DFT results

Pb₄MgS₅ (I4, no. 79) by LAK -> average electron effective mass 0.33 mₑ
Ga₇AlTe₂Se₆ (P3m1, no. 156) by mBEEF -> average electron effective mass 0.47 mₑ
Mg₅S₄Te (I-4, no. 82) by HSE06 -> average electron effective mass 0.24 mₑ
CdZn₃S₃Se (Cm, no. 8) by N12 -> average electron effective mass 0.17 mₑ
Hg₃GeO₄ (P1, no. 1) by LDA -> average electron effective mass 0.59 mₑ
GaAl₂P₃ (Cc, no. 9), under uniaxial strain of -2% in the [100] direction by PBEsol -> average electron effective mass 0.33 mₑ
In₂GaAlO₄ (I-4, no. 82) by r2SCAN -> average electron effective mass 0.50 mₑ
C₁₂H₁₂F₁₂ (P-1, no. 2) by optPBE-vdW -> average electron effective mass 2.30 mₑ
Cu₄P₃Te₄ (P-1, no. 2) by PBEsol (remark: doubtful: the gap is so narrow that the bands may be inverted) -> average electron effective mass 0.38 mₑ
La₂GeCl₂ (R-3m, no. 166) by rev-vdW-DF2 -> average electron effective mass 0.35 mₑ
beta-acetonitrile (ethanenitrile) (Cmc2₁, no. 36), P = 2 GPa by HSE12 -> average electron effective mass 1.01 mₑ
titanium trisulphide (P2₁/m, no. 11) by r2SCAN+D3(BJ) -> average electron effective mass 0.87 mₑ